Simulation summary

crystal	space group	case	functional	remark	result
amorphous Al2O3 with 7.2 OH per nm²	-	N atom (bonded to 2 C and Si, and to Al of the surface) of intact adsorbed SiMe2(NMe2)2, coverage 0.90 per nm²	r2SCAN ΔSCF on r2SCAN+rVV10 geometries	not checked against measurements; one small patch, and a learned potential made the glass; the surface is metastable, as it has a lower form	N 1s binding energy shift relative to N bonded to 2 C and one Si in gas-phase SiMe2(NMe2)2 1.40 eV; N 1s core-electron binding-energy shift excluding final-state effects, relative to N coordinated by 2 C and Si in gas-phase SiMe₂(NMe₂)₂ 2.46 eV; screening contribution to ΔBE(N 1s) relative to N bonded to 2 C and Si in gaseous (CH3)2Si[N(CH3)2]2 -1.06 eV
Ru(0001) with one hcp-bound O atom per four top-layer Ru atoms (2×2 periodicity)	-	N atom (bonded to 2 C and Hf; one of 2 alike) of intact adsorbed Hf(NMe2)4, coverage 0.99 per nm²	RPBE ΔSCF on r2SCAN+rVV10 geometries	not checked against measurements	chemical shift of the nitrogen 1s binding energy relative to N with 2 C and one Hf as neighbours in TDMAH vapour, with the surface's pre-adsorption work function added -0.25 eV
Mo(110), with half a layer of O in threefold hollows (2×1)	-	N atom (bonded to 2 C and Zr, and to 2 Mo of the surface) of intact adsorbed Zr(NMe2)4, coverage 0.89 per nm²	PBEsol ΔSCF on r2SCAN+rVV10 geometries	not checked against measurements; partly dissociated, with a bond stretched by over 18%	N 1s photoemission binding-energy shift ΔEb from the N site bonded to 2 C and Zr in the gas-phase TDMAZr precursor, corrected by adding the surface's pre-adsorption work function 0.80 eV
bare W(110)	-	N atom (in C8H23HfN4; bonded to 2 C and Hf, and to W of the surface; one of 3 alike) of reacted Hf(NMe2)4 (split into C8H23HfN4 (on W) and H (on W)), coverage 0.88 per nm²	r2SCAN ΔSCF on r2SCAN+rVV10 geometries	not checked against measurements; other products may be lower	chemical shift of the nitrogen 1s binding energy relative to N with 2 C and one Hf as neighbours in TDMAH vapour, with the surface's pre-adsorption work function added 0.78 eV; ΔBE_initial(N 1s) vs. N bonded to 2 C and Hf in Hf(NMe2)4(g), with Φ of the adsorbate-free surface added 2.91 eV; final-state (screening) part of the N 1s shift (relative to N bonded to 2 C and Hf in gaseous Hf(NMe2)4, after adding the adsorbate-free surface's work function) -2.13 eV
hydroxylated α-cristobalite SiO₂(101) (single silanols, 4.9 OH/nm²)	-	N atom (in C4H12N2Sn; bonded to 2 C and Sn) of the adsorbed product of the step O-Sn(NMe2)3* + H → O-Sn(NMe2)2* + HNMe2 (earlier: Sn(NMe2)4 binds at O-H and loses NMe2 as HNMe2), coverage 0.61 per nm²	r2SCAN ΔSCF on r2SCAN+rVV10 geometries	not checked against measurements; the product may have lower forms; about the mean of a spin-split line	nitrogen 1s binding energy minus that of nitrogen bonded to 2 carbon atoms and one tin atom in gaseous Sn(NMe2)4 0.17 eV; initial-state term of the nitrogen 1s core-level shift (CLS), taking nitrogen bonded to 2 C and Sn in an isolated Sn[N(CH₃)₂]₄ molecule as zero 1.95 eV; final-state (screening) part of the N 1s shift (relative to N bonded to 2 C and Sn in gaseous Sn(NMe2)4) -1.78 eV
HfSiO4	I41/amd	N on O's site next to N on O's site, charge 0, atom: N with 1 N at 1.53 Å, 1 Si at 1.69 Å and 1 Hf at 2.06 Å, part of the defect	PBEsol ΔSCF on r2SCAN geometries	such values missed their lab check	N 1s core-level shift with respect to N_O in the -1 charge state 2.43 eV
bare amorphous InGaZnO4	-	N atom (bonded to 2 C and Si, and to Zn of the surface) of intact adsorbed SiMe3(NMe2), coverage 0.86 per nm²	HSE06 ΔSCF on r2SCAN+rVV10 geometries	not checked against measurements; one small patch, and a learned potential made the glass	N 1s CLS (reference: N bonded to 2 C and 1 Si in gaseous TMSDMA) 1.68 eV
Si2N2O	Cmc21	N on O's site next to a vacancy of O, charge -1, atom: N with 2 Si at 1.62 Å, part of the defect	PBEsol ΔSCF on r2SCAN geometries	such values missed their lab check	N 1s core-level shift (CLS) referenced to the ideal bulk crystal -3.23 eV
β-Si3N4(0001) with 6.0 NH2 and 6.0 NH per nm²	-	N atom (bonded to H, and to N of the surface; accepting 2 H bonds from N) of intact adsorbed NH, coverage 0.67 per nm²	HSE06 ΔSCF on r2SCAN+rVV10 geometries	not checked against measurements; at best metastable, as a reacted form is lower	EB(N 1s) − EB(N 1s of N bonded to 3 H in gas-phase NH₃) -3.93 eV
wurtzite GaN	P63mc	P on Ga's site, charge +2, atom: N with 1 P at 1.69 Å and 3 Ga at 2.07 to 2.08 Å, 1.7 Å from the defect	PBEsol ΔSCF on r2SCAN geometries	such values missed their lab check	N 1s core-level shift (CLS) referenced to the ideal bulk crystal 1.71 eV
diamond-cubic Ge	Fd-3m	B on Ge's site next to N on Ge's site, at the measured lattice, charge 0, atom: N with 3 Ge at 1.96 Å, part of the defect	PBEsol ΔSCF on r2SCAN geometries	such values missed their lab check; one k-point can split like atoms by about 0.3 eV; less sure, as charge may have moved towards the hole	N 1s core-level shift with respect to N_Ge in the -1 charge state 0.43 eV
hydroxylated monoclinic HfO₂(-111) surface (2.3 terminal OH/nm², 2.3 bridging OH/nm²)	-	N atom (bonded to 2 C and Hf; accepting an H bond from O) of intact adsorbed Hf(NEtMe)4, coverage 0.76 per nm²	r2SCAN ΔSCF on r2SCAN+rVV10 geometries	not checked against measurements	EB(N 1s) − EB(N 1s of N bonded to 2 C and one Hf in gaseous TEMAH) -0.18 eV; initial-state component of the N 1s XPS chemical shift relative to nitrogen bonded to 2 C and Hf in gaseous tetrakis(ethylmethylamido)hafnium 0.92 eV; ΔBE_final-state(N 1s) relative to N bonded to 2 C and Hf in TEMAHf(g) -1.10 eV
pristine iridium (111) substrate	-	N atom (in C6H18N3Sn; bonded to 2 C and Sn, and to Ir of the surface; one of 2 alike) of reacted Sn(NMe2)4 (split into C6H18N3Sn (on Ir) and C2H6N (on Ir)), coverage 0.98 per nm²	PBEsol ΔSCF on r2SCAN+rVV10 geometries	not checked against measurements; other products may be lower	N 1s binding energy shift with respect to N bound to 2 C and one Sn in gas-phase TDMASn after adding the work function of the adsorbate-free surface 0.82 eV
TiN(111)/o-Hf₀.₅Zr₀.₅O₂/TiN(111) heterostructure with extra O at an areal density of 5.6 nm⁻²	-	N atom (bonded to 6 Ti at 2.04 to 2.10 Å; 3.0 Å from the defect's centre; 1.1 Å into the electrode from the electrode's outer plane that the polarization points towards) at O on N's site (1.1 Å into the electrode from the electrode's outer plane that the polarization points towards) in a stack	PBEsol ΔSCF on r2SCAN geometries	atoms' shifts narrowly missed their lab check; one small model of the interface; the oxide has a head-to-head domain wall	N 1s core-level shift relative to the same atom in the defect-free structure 0.18 eV; contribution of initial-state effects to the nitrogen 1s XPS shift compared with the same atom without the defect 0.13 eV; final-state relaxation contribution to the N 1s BE shift vs. the same atom with no defect 0.05 eV
nitrided SiO2 on 4H-SiC(11-20)	-	N atom (bonded to 1 H at 1.01 Å and 2 Si at 1.73 to 1.75 Å; bonded to the added H; 0.7 Å into the 4H-SiC from the interface) at a Si vacancy with added 4 H (charge 0; 1.9 Å into the 4H-SiC from the interface) in a stack	PBEsol ΔSCF on HSE06 geometries	atoms' shifts narrowly missed their lab check; one small model of the interface	N 1s core-level shift relative to the same atom in the defect-free structure 0.47 eV; contribution of initial-state effects to the nitrogen 1s XPS shift compared with the same atom without the defect -0.01 eV; final-state relaxation contribution to the N 1s BE shift vs. the same atom with no defect 0.48 eV
pristine copper (111) substrate	-	N atom (bonded to H, N and C) of intact adsorbed benzotriazole, coverage 1.14 per nm²	PBEsol ΔSCF on r2SCAN+rVV10 geometries	not checked against measurements	core-level N 1s binding-energy shift (relative to N bonded to H, C and N in gaseous benzotriazole, after adding the adsorbate-free surface's work function) -1.00 eV
pristine aluminum (111) substrate	-	N atom (bonded to 2 H and C, and to Al of the surface) of intact adsorbed aniline, coverage 0.91 per nm²	r2SCAN ΔSCF on r2SCAN+rVV10 geometries	not checked against measurements	core-level N 1s binding-energy shift (relative to N bonded to 2 H and C in gaseous aniline, after adding the adsorbate-free surface's work function) -0.34 eV; initial-state part of the N 1s shift (relative to N bonded to 2 H and C in gaseous aniline, after adding the adsorbate-free surface's work function) 2.25 eV; final-state (screening) part of the N 1s shift (relative to N bonded to 2 H and C in gaseous aniline, after adding the adsorbate-free surface's work function) -2.59 eV
diamond cubic silicon	Fd-3m	nearest-neighbor Bi_Si–Nᵢ pair, charge 0, atom: N with 3 Si at 1.72 to 1.77 Å, part of the defect	r2SCAN ΔSCF	such values missed their lab check; one k-point can split like atoms by about 0.3 eV	N 1s core-level shift with respect to N_Si in the -1 charge state -0.44 eV; initial-state component of the N 1s XPS chemical shift, referenced to nitrogen substituting for silicon in the -1 charge state -0.68 eV; final-state screening term in ΔEB(N 1s) relative to N_Si(q = -1) 0.24 eV
wurtzite aluminum nitride	P6₃mc	Ga_Al defect, charge 0, atom: N with 3 Al at 1.88 to 1.89 Å and 1 Ga at 1.94 Å, 1.9 Å from the defect	r2SCAN ΔSCF	such values missed their lab check	N 1s core-level shift (CLS) referenced to the ideal bulk crystal 0.05 eV; initial-state N 1s binding-energy shift with respect to the pristine crystal 0.18 eV; screening contribution to the N 1s binding-energy shift with respect to the pristine crystal -0.13 eV
clean (10-10) surface of wurtzite ZnO	-	N atom (in C9H24HfN3; bonded to 2 C and Hf, and to Zn of the surface; one of 2 alike) of the adsorbed product of the step Hf(NEtMe)4 → Hf(NEtMe)3* + NEtMe*, coverage 0.75 per nm²	r2SCAN ΔSCF on r2SCAN+rVV10 geometries	not checked against measurements; the product may have lower forms	EB(N 1s) − EB(N 1s of N bonded to 2 C and one Hf in gaseous TEMAH) 0.70 eV; initial-state component of the N 1s XPS chemical shift relative to nitrogen bonded to 2 C and Hf in gaseous tetrakis(ethylmethylamido)hafnium 1.78 eV; ΔBE_final-state(N 1s) relative to N bonded to 2 C and Hf in TEMAHf(g) -1.08 eV
bixbyite indium oxide	-	nearest-neighbor Ge_In–N_O pair, charge 0, on the In site with 6 O at 2.18 Å, atom: N with 1 Ge at 1.92 Å and 3 In at 2.15 to 2.20 Å, part of the defect	HSE06 ΔSCF on r2SCAN geometries	such values missed their lab check	N 1s core-level shift with respect to N_O in the -1 charge state 0.74 eV
pristine TiN(100)	-	N atom (bonded to N and O, and to Ti of the surface) of intact adsorbed N2O, coverage 0.86 per nm²	RPBE ΔSCF on r2SCAN+rVV10 geometries	not checked against measurements; at best metastable, as a reacted form is lower	core-level N 1s binding-energy shift (relative to N bonded to N and O in gaseous N2O, after adding the adsorbate-free surface's work function) -8.52 eV
Si₃N₄ on polar Al₀.₂₅Ga₀.₇₅N surfaces	-	N atom (bonded to 3 Si at 1.74 to 1.82 Å; 1.8 Å from the defect's centre; 1.8 Å into the amorphous Si3N4 from the interface at the N face (000-1) of Al0.25Ga0.75N) at a Si dangling bond (backed by three N) (charge 0; spin moment 1 μB; 1.0 Å into the amorphous Si3N4 from the interface at the N face (000-1) of Al0.25Ga0.75N) in a stack	PBEsol ΔSCF on HSE06 geometries	atoms' shifts narrowly missed their lab check; one small model of the interface; the mean of any spin-split line; includes this model's interface dipole	ΔBE(N 1s) vs. the interior average of defect-free Al₀.₂₅Ga₀.₇₅N 0.38 eV
bare NiSi(010), in the setting Pnma, whose b is the shortest axis	-	N atom (bonded to 2 Si and 2 Ni of the surface) of reacted NF3 (split into N (on Ni and Si) and 3 × F (on Si)), coverage 0.89 per nm²	RPBE ΔSCF on r2SCAN+rVV10 geometries	not checked against measurements; the thin slab distorts; the surface is metastable, as it has a lower form; other products may be lower	N 1s BE shift from N with 3 bonded F neighbors in NF₃ vapor (WF of the adsorbate-free surface added) -12.48 eV